DFT-LDA predicts that NaCl-type CdSe has a DOS within ~0.2 eV of EF of 0.364 states/eV per atom and a Fermi-surface average of vF of 4.162 10⁵ m/s. LDA (VWN) predicts that A15 V3Sb (remark: doubtful) has a DOS within ~0.2 eV of EF of 0.580 states/eV per atom. GGA-PBEsol predicts that A15 Zr3Sn has a DOS within ~0.2 eV of EF of 1.384 states/eV per atom, a VRH shear modulus G of 43.81 GPa, a Young's modulus E in the Hill approximation of 116.2 GPa, an elastic tensor component C11 of 202.2 GPa, an elastic tensor component C12 of 66.22 GPa and an elastic tensor component C44 of 32.41 GPa. DFT-LDA gives SiC (P-6m2, No. 187) a DOS within ~0.2 eV of EF of 0.285 states/eV per atom and a Fermi-surface average of vF of 10.72 10⁵ m/s.